crystal	space group	case	functional	result
LaRhPd2Al4	R-3m, rhombohedral	neutral aluminum-on-rhodium antisite (Al_Rh), supercell size: 32 atoms	SG4	density of states N(E) averaged over approximately E_F ± 0.4 eV 0.475 states/eV per atom
Ti3WRu4	R-3m, rhombohedral	neutral ruthenium-on-titanium antisite (Ru_Ti) (site 2 of 2), supercell size: 32 atoms	r2SCAN+SOC	density of states N(E) averaged over approximately E_F ± 0.4 eV 0.611 states/eV per atom
PdZn7	Fm-3m	neutral O interstitial, 32-atom cell	r2SCAN+rVV10	density of states N(E) averaged over approximately E_F ± 0.4 eV 0.225 states/eV per atom
Ti4C3S	P63/mmc, hexagonal	-	GGA-PBEsol	density of states N(E) averaged over approximately E_F ± 0.4 eV 0.266 states/eV per atom; G_H 168.2 GPa; E_VRH 403.8 GPa; elastic stiffness coefficient c11 435.0 GPa; elastic stiffness coefficient c12 102.1 GPa; elastic stiffness coefficient c13 132.7 GPa
YIrGe	Pnma	neutral Ir vacancy, 24-atom cell	HSEsol	density of states N(E) averaged over approximately E_F ± 0.4 eV 0.334 states/eV per atom
TaW2MoSe8	P-6m2, hexagonal	neutral tungsten vacancy defect (v_W), supercell size: 36 atoms	r²SCAN	density of states N(E) averaged over approximately E_F ± 0.4 eV 0.407 states/eV per atom
HfSnSe2Te2	P-3m1, trigonal	vanadium replacing hafnium, 1 out of 4	r2SCAN+rVV10	density of states N(E) averaged over approximately E_F ± 0.4 eV 0.236 states/eV per atom; spin polarization near E_F 41.91 %; highest spin moment of any atom 2.009 Bohr magnetons
Nb6RhNi	Pm-3	neutral Ni-on-Rh antisite, 32-atom cell	v2-sregTM	density of states N(E) averaged over approximately E_F ± 0.4 eV 1.030 states/eV per atom